{"formula": "Ni(CH2CHCH2)2 at Ni-terminated Ni2Si(100) (δ phase, b < a < c axis convention) precovered by 13.4 Si per nm²", "case": "1.05 nm² cell", "xc": "RPBE//rev-vdW-DF2", "remark": "the same calculation in rev-vdW-DF2 missed its lab check on clean surfaces; the surface itself rearranges; the clean surface was searched harder than the layer; it binds differently on the clean surface", "weakening of adsorption relative to the clean surface (positive if weaker) [eV]": -0.45}
{"formula": "the gas-phase insertion NbH3Cp2 + SiF2 → NbH2(SiHF2)Cp2", "xc": "ωB97X-D3(BJ)", "r(Nb–H) of the reacting bond in the first reactant [Å]": 1.74, "Nb-H Mayer BO (reacting bond, reactant 1)": 0.85, "atomic charge of Nb in the first reactant from Hirshfeld population analysis [e]": 0.41}
{"formula": "hydrogen at a Σ = 7 (111) twist boundary in an fcc copper bicrystal", "case": "most stable site, one solute atom per 1.16 nm²", "xc": "DFT (r2SCAN)", "shortest H–Cu interatomic distance involving the solute [Å]": 1.85, "net Bader charge of the H solute [e]": -0.28, "hydrogen solute atomic volume from Voronoi analysis [Å3]": 6.9}
{"formula": "a-InGaZnO (In:Ga:Zn = 1:3:6)", "case": "O atom (neighbours Zn at 1.97 Å (which has 4 O), Zn at 1.98 Å (3 O), Zn at 2.03 Å (4 O), In at 2.14 Å (3 O); 3.14 Å from the defect) at an O vacancy holding one H (charge 0; as H on metal; the missing O was bonded to 4 Zn; nearest metals Zn at 1.8 Å, Zn at 2.2 Å, Zn at 2.8 Å, Zn at 2.9 Å and In at 3.4 Å)", "xc": "HSE06 on r2SCAN geometries", "remark": "not checked against measurements; a learned potential made the glass; it may ionize in a larger cell; this form is never the stable one in HSE06", "isotropic component of the ¹⁷O hyperfine tensor [MHz]": -133, "principal value of A(¹⁷O) with the smallest magnitude [MHz]": -116, "oxygen-17 principal hyperfine parameter A of intermediate magnitude [MHz]": -117, "oxygen-17 principal hyperfine parameter A of largest magnitude [MHz]": -167}
{"formula": "zinc-blende GaAs", "sg": "F-43m", "case": "S on As's site next to interstitial H, charge +1, spin 1/2, about C3v symmetry, nucleus: Ga with 4 As at 2.44 to 2.45 Å, 5.86 Å from the atom with the most spin, mean of 3 alike", "xc": "r2SCAN on HSE06 geometries", "remark": "this charge is never the stable one; the isotropic part lacks core polarization; in a test radical the isotropic part was over 25% off the all-electron value", "isotropic hf interaction constant a of ⁶⁹Ga [MHz]": 21.4, "axial hyperfine coupling constant b of ⁶⁹Ga (with A∥ = a + 2b) [MHz]": 1.46}
{"formula": "a-InGaZnO (In:Ga:Zn = 2:1:1)", "case": "O atom (bonded to 4 In; 3.95 Å from the defect) at interstitial H (charge +1; as a hydroxyl; nearest metals Ga at 2.3 Å, In at 2.6 Å, In at 2.8 Å, Ga at 3.1 Å and In at 3.2 Å)", "xc": "DFT (r2SCAN)", "remark": "such values missed their lab check; a learned potential made the glass; includes a lasting rearrangement of the glass", "¹⁷O quadrupolar coupling constant C_Q [MHz]": -1.39, "quadrupolar asymmetry": 0.39}
{"formula": "anatase titanium(IV) oxide", "sg": "I41/amd, No. 141", "case": "complex formed by an Y-on-Ti substitution and a N-on-O substitution, in its lowest form at each charge", "xc": "hybrid DFT (HSE06)", "remark": "the pair may not be bound; not checked against measurements", "trace of the relaxation volume tensor for q = -2, EF at the VBM [Å3]": 18.8, "charge-state -2 relaxation volume, Fermi level pinned to the conduction band edge [Å3]": 19.2, "biaxial strain coefficient of the formation energy ((001) plane, tensile strain positive) in charge state -2, Fermi energy at the valence-band maximum [meV/%]": -272, "dE_f/dε for uniaxial stress ∥ [100] (ε > 0 in tension, q = -2, EF = E_VBM, min. over orientations) [meV/%]": -125, "maximum strain derivative of the defect formation energy over orientations, uniaxial tension along [100], charge state -2, Fermi level at the VBM [meV/%]": -90}
{"formula": "clean monoclinic ZrO2(-111) slab", "case": "surface Zr atom (bonded to 6 O, and to F of the adsorbate; 0.9 Å below the adsorbate-free surface's top heavy atom; one of 2 alike) beside intact adsorbed octafluorocyclobutane, coverage 0.75 per nm²", "xc": "r2SCAN on r2SCAN+rVV10 geometries", "Bader charge on Zr in the ground state [e]": 2.63, "atoms-in-molecules (AIM) charge on Zr with the core vacancy present and its charge counted [e]": 2.69, "peak-to-peak variation of the initial-state zirconium 3d5/2 shift among like atoms [eV]": 0.18}
{"formula": "amorphous In-Ga mixed oxide with a molar In-to-Ga ratio of 1:2", "case": "O atom (bonded to 1 In and 2 Ga at 1.86 to 2.13 Å), defect-free, quenched sample 8", "xc": "HSE06 on r2SCAN geometries", "remark": "such values missed their lab check; a learned potential made the glass", "¹⁷O quadrupolar coupling constant C_Q [MHz]": 5.56}
{"formula": "protolytic elimination of HF from Ta(NH2)3F2 + NH3 to form Ta(NH2)4F in the gas phase", "xc": "collision-limit rate theory on ωB97M-V//ωB97X-D3(BJ)", "remark": "this method missed its lab check on rates; no saddle was found, and the real rate may be far lower", "upper-bound log₁₀[k∞(100 °C)/(cm³ molec⁻¹ s⁻¹)]": -25.0, "upper-bound log₁₀[k∞(200 °C)/(cm³ molec⁻¹ s⁻¹)]": -21.7, "upper-bound log₁₀[k∞(300 °C)/(cm³ molec⁻¹ s⁻¹)]": -19.5, "upper-bound log₁₀[k∞(400 °C)/(cm³ molec⁻¹ s⁻¹)]": -18.0}
{"formula": "HCOOH* decomposition to COOH* and H* on the (111) face of iridium carrying 3.1 acetylacetonate groups per square nanometer", "case": "1.61 nm² cell, acac: acetylacetonate", "xc": "RPBE//rev-vdW-DF2", "remark": "the layer rearranges into a lower form than its reference; the layer has a lower arrangement that the search missed; counts from the reactant's rearranged layer; the top may be too high, as its layer is in a higher form than the reactant's; the search may have missed a lower arrangement of the layer", "reaction barrier measured from the adsorbed reactant [eV]": 2.16}
{"formula": "amorphous SiO2 of low density", "case": "reaction Si-O + HCl → Si-Cl + H-O of one molecule with one Si-O bond, at one 1.62 Å bond picked as typical, with the attacked Si bonded to 4 O, and the leaving O to 2 Si at an angle of 129° to the bond", "xc": "PBE0-D3(BJ) on r2SCAN+rVV10 geometries", "remark": "the glass is a bond-switching model", "calculated zone-centre energy gap of the cell prior to the molecule's arrival [eV]": 8.21, "calculated HOMO–LUMO gap of the reactant-complex cell at Γ [eV]": 7.83, "calculated gamma-point energy gap of the simulation cell at the TS geometry [eV]": 6.65, "calculated Eg (supercell, Γ, product state) [eV]": 7.90}
{"formula": "dissociation of adsorbed SiH2I2 into SiH2I* and I* on Si-terminated Mo3Si(110) bearing 3.0 CO per nm²", "case": "1.35 nm² cell", "xc": "r2SCAN+rVV10//rev-vdW-DF2", "remark": "not checked against measurements; it may split as it lands; an adsorbed state may be short-lived", "reaction energy at infinite separation of the adsorbed species [eV]": -0.39}
{"formula": "SiCl4 on Si-terminated NiSi2(111) with a preadsorbed CO density of 7.8 × 10¹⁴ cm⁻²", "case": "1.15 nm² cell", "xc": "optB88-vdW//rev-vdW-DF2", "remark": "the same calculation in rev-vdW-DF2 missed its lab check on clean surfaces; an adsorbed state may be short-lived; the layer has a lower arrangement that the search missed; the layer is metastable", "E_ads (negative if bound) [eV]": -0.67, "weakening of adsorption relative to the clean surface (positive if weaker) [eV]": -0.15}
{"formula": "ZrO2 (polar orthorhombic Pca2₁) doped with Ga on 12.5% of the cation sublattice and charge-balanced by vacancies on 3.12% of O sites", "case": "clamped to the polar phase's (001) plane at 0% biaxial strain, in its own lowest orientation, one quasi-random Zr28Ga4O62 cell", "xc": "DFT (r2SCAN)", "remark": "not checked against measurements; the polar phase is strongly distorted; the best-oriented polar phase is strongly distorted", "total energy difference with respect to the Pca2_1 ferroelectric film [meV per formula unit]": 0.0}
{"formula": "SiH2Cl–Cl bond-breaking step SiH2Cl2* → SiH2Cl* + Cl* on Si-terminated t-WSi2(112) with 4.8 CH3 nm⁻² preadsorbed", "case": "1.24 nm² cell", "xc": "harmonic transition-state theory on optB88-vdW//rev-vdW-DF2", "remark": "the same calculation in rev-vdW-DF2 missed its lab check on clean surfaces' barriers; the surface itself rearranges; the layer rearranges into a higher form than its reference, and a lower one may exist; the barrier may be too high, as the path starts above the reactants' lowest state", "300 °C reverse rate constant per site at unit coverages, log10(k/s⁻¹)": 3.1}
{"formula": "Hf adatom on freestanding monolayer 1T-HfS2", "xc": "hybrid DFT (HSE06)", "remark": "depends on the cell's size; not checked against measurements", "ΔHf for q = 0 with hcp Hf as the reservoir [eV]": 1.71, "formation energy in charge state 0 with the chemical potentials at the Hf-rich limit [eV]": 1.71, "formation energy in charge state 0 with the chemical potentials at the S-rich limit [eV]": 7.02}
{"formula": "aqueous cleavage of the Si-N bond of Si(OPO(OH)2)(OH)2-NHSiH3 (a cluster model of nitride in phosphoric acid) by HF2⁻ with NH4⁺", "case": "3 further explicit waters, etchant at 1 mol/L, its parts already together, associative path", "xc": "LC-ωPBE-D3(BJ)/SMD//B3LYP-D4", "remark": "this method missed its lab check; ωB97M-V's Si-N barriers are far below those from measured etch rates", "free energy of activation ΔG_act (25 °C, max. rise from reactants or any prior minimum) [kJ mol⁻¹]": 18.0, "log10 of the Eyring rate constant per bond (s⁻¹) at 25 °C and 1 M preassociated etchant": 9.6}
{"formula": "stibnite Sb2S3", "sg": "Pnma", "case": "Ta on Sb's site, on the 4c site with 5 S neighbours at a mean 2.70 Å", "xc": "G0W0@r2SCAN + r2SCAN+rVV10 relaxation energies", "remark": "a lower state may be missing; spin-orbit coupling matters here, and is left out; less sure for a partly filled d or f shell; not converged with the cell's size; not checked against measurements", "charge-state transition level (2+/1+) referenced to the VBM [eV]": 1.47}
{"formula": "p(2×2)-reconstructed Si(100) (initially bare, buckled dimers) after an uptake of 13.5 F atoms nm⁻²", "case": "one impact of a neutral 50 eV Ar atom, incident at 30° from the normal, on a line that passes 1.53 Å from F 1.0 Å above the top and 1.74 Å from F 0.9 Å above the top, slab at 0 K", "xc": "r2SCAN molecular dynamics", "remark": "not checked against measurements; a longer run might end differently; one trajectory, not a mean", "broken-bond count in the slab among the atoms that remain, after relaxation": 7, "count of newly formed bonds among the remaining slab atoms after relaxation": 7}
{"formula": "amorphous In-Ga-Zn oxide (In:Ga:Zn = 5:1:6)", "case": "O atom (bonded to 3 In and 1 Zn; 2.86 Å from the defect) at an O vacancy with one H 2.7 Å away (charge -1; as H on metal; the missing O was bonded to 1 In and 3 Zn; the metals nearest to the vacant site are Zn at 1.6 Å, Zn at 1.8 Å, In at 2.0 Å, Zn at 2.2 Å and Zn at 3.1 Å)", "xc": "DFT (r2SCAN)", "remark": "such values missed their lab check; a learned potential made the glass; it may ionize in a larger cell; metals trap two of the electrons, and in HSE06 such forms are almost never as stable as charge +1; the sign means little, as η is near 1", "¹⁷O quadrupolar coupling constant C_Q [MHz]": 1.26, "quadrupolar asymmetry": 0.92}
{"formula": "amorphous Ga-Zn oxide (Ga:Zn = 1:1)", "case": "O atom (neighbours Ga at 1.82 Å (which has 4 O), Ga at 1.83 Å (4 O), Zn at 1.93 Å (4 O)), defect-free, quenched sample 5", "xc": "LAK ΔSCF on r2SCAN geometries", "remark": "not checked against measurements; a learned potential made the glass", "O 1s core-level binding energy shift relative to the O average in the defect-free film [eV]": 0.26}
{"formula": "rearranged form of bare β-Si3N4(0001), after replacing 2.7 N per nm² by 3 Br each", "case": "removal of one surface atom as SiBr4(g), 1.50 nm² cell", "xc": "rev-vdW-DF2//r2SCAN+rVV10", "remark": "not checked against measurements; a rebuilt layer, which a real surface needn't reach; an upper bound", "lowest-energy removal cost among the sites examined, any ligands taken off the surface [eV]": 2.29}
{"formula": "θ-aluminum(III) oxide", "sg": "C2/m, No. 12", "case": "interstitial Ta, in the lowest form on its migration path", "xc": "DD-r2SCAN", "remark": "a rival form or path lies close; not checked against measurements", "trace of the relaxation volume tensor for q = +2, EF at the VBM [Å3]": 22.8, "charge-state +2 relaxation volume, Fermi level pinned to the conduction band edge [Å3]": 37.3}
{"formula": "*AlH(CH3)2 → *AlH(CH3) + *CH3 on IrAl(110) (Al/Ir-terminated, Ir precoverage 15.6 nm⁻²)", "case": "1.02 nm² cell", "xc": "optB88-vdW//rev-vdW-DF2", "remark": "the same calculation in rev-vdW-DF2 missed its lab check on clean surfaces' barriers; the clean surface was searched harder than the layer; the clean surface's value is doubtful; further bonds break past the saddle", "change in apparent activation energy relative to the clean surface, both measured from the gas phase [eV]": -0.49}
{"formula": "amorphous InGaZnO4 of low density (5.24 g/cm³)", "case": "O atom (bonded to 1 In, 1 Ga and 2 Zn; 3.76 Å from the defect) at an O vacancy holding one H (charge -1; as H on metal; the missing O was bonded to 1 In, 1 Ga and 1 Zn; nearest metals Ga at 1.5 Å, Zn at 1.7 Å, In at 2.3 Å, Zn at 3.0 Å and Zn at 3.3 Å)", "xc": "LAK on r2SCAN geometries", "remark": "such values missed their lab check; a learned potential made the glass; it may ionize in a larger cell; metals trap two of the electrons, and in HSE06 such forms are almost never as stable as charge +1", "¹⁷O quadrupolar coupling constant C_Q [MHz]": -2.94}
{"formula": "single HfSe2 sheet placed on a single polar sheet of CuInP2Se6", "case": "√3×√3 on 1×1 cells, rotated by 30°, the polar layer strained to fit, as the polar layer's dipole switches from away from HfSe2 to toward it", "xc": "optB86b-vdW", "remark": "not checked against measurements; sensitive to the choice of valence shells", "energy change per unit area [meV Å⁻²]": -0.55}
{"formula": "wurtzite-phase Zn0.67Mg0.33O(0001) layer between two molybdenum (110) contacts held at the same potential", "case": "8 cation planes thick, ordered alloy with zigzag chains of the rarer cation, bcc Mo strained to fit the film, single domain, at the interface that the polarization points away from", "xc": "r2SCAN+rVV10", "remark": "not checked against measurements; the electrode is strained by up to 5.3%; an interface reacted", "height of the first electrode layer above the film's outermost cations [Å]": 2.59, "first-layer buckling of the electrode [Å]": 0.44, "σ_Bader (electrode half next to the interface) [e/nm²]": 5.52, "average Bader charge per O atom in the film's outermost O layer [e]": -1.29, "z(outermost O) − z(outermost cations) in the film (z pointing outward) [Å]": 1.24}
{"formula": "bare rutile SnO2(110)", "case": "etch step *Sn + *OH + HCl(g) → *Sn-Cl + H2O(g) (HCl turning OH into H2O; once the site has reacted with 1 HCl), 1.29 nm² cell", "xc": "rev-vdW-DF2//r2SCAN+rVV10", "remark": "not checked against measurements; a better way to the gas may need less; sensitive to the slab's thickness", "energy required to desorb the volatile reaction product [eV]": 2.01}
{"formula": "TiN(111), with a full layer of NH in the places of the next N", "case": "Hf atom (bonded to 4 I, and to 3 N of the surface) of intact adsorbed HfI4, coverage 1.08 per nm²", "xc": "r2SCAN on r2SCAN+rVV10 geometries", "remark": "an idealized termination", "Bader charge on Hf in the ground state [e]": 2.22, "atoms-in-molecules (AIM) charge on Hf with the core vacancy present and its charge counted [e]": 1.96, "change in adsorbate Bader electron population from the ground state to the core-hole state (overestimates electron transfer)": 0.90}
{"formula": "Si2H6* → SiH3SiH2* + H* on Cl-precovered, Si-terminated tetragonal MoSi2(112) (8.1 Cl/nm²)", "case": "1.24 nm² cell", "xc": "harmonic transition-state theory on r2SCAN+rVV10//rev-vdW-DF2", "remark": "the same calculation in rev-vdW-DF2 missed its lab check on clean surfaces' barriers; the surface itself rearranges; the layer has a lower arrangement that the search missed; the saddle has no imaginary mode on a rigid slab; the layer rearranges into a higher form than its reference, and a lower one may exist; may include a further rebuilding of the surface", "log10 kf(200 °C) in s⁻¹": 2.9, "log10 kf(300 °C) in s⁻¹": 4.3, "log10 kf(400 °C) in s⁻¹": 5.3}
{"formula": "P21/c Hf0.75Zr0.25O2 with 6.25% of the cations replaced by Si", "case": "stress-free, one quasi-random Hf23Zr7Si2O64 cell", "xc": "r2SCAN+rVV10", "mass density ρ [g/cm³]": 8.806, "effective frequency of the polar phonons [cm⁻¹]": 350}